We ran harmonic transition-state theory on optB88-vdW//rev-vdW-DF2 on the reaction Al(acac)(CH3)2* → Al(acac)(CH3)* + CH3* on Mo(321) (acac: acetylacetonate) (remark: the same calculation in rev-vdW-DF2 missed its lab check on barriers; a stray imaginary mode, so a lower structure may lie near; the barrier may be far too high, as the path may not begin at the reactant's lowest pose; no saddle was found on the path) and found that its log10 of the rate constant of the forward reaction in s⁻¹ at 200 °C is 5.0, its log10 of the rate constant of the forward reaction in s⁻¹ at 300 °C is 6.4, its log10 of the rate constant of the forward reaction in s⁻¹ at 400 °C is 7.5, its common logarithm of the rate constant of the back reaction in s⁻¹ per site, at 300 °C and unit coverages is 2.0 and its log₁₀ of the surface reaction probability per collision from the gas phase at 300 °C is 0.0.